Simulation summary

180° domain wall on (100) in polar orthorhombic (Pca21) ZrO₂, half-unit-cell shift of the polar layers, tetragonal pattern preserved, -2% biaxial strain transverse to the polar axis by HSE06 on r²SCAN+rVV10 geometries (remark: not checked against measurements; the cell's two walls may interact; no true barrier, as the top lies below an end in this method) => rigid-wall hopping barrier for one step, O staying in its cation tetrahedron -4.4 mJ/m²